PET-MAD-S 1.6 (machine-learned potential) gives LiGaSe2 [I-42d] a K0 of 38 GPa.
HSE06+D3(BJ) predicts that monoclinic Mg3 S1 Te2 [Cm] has a K0 of 28 GPa.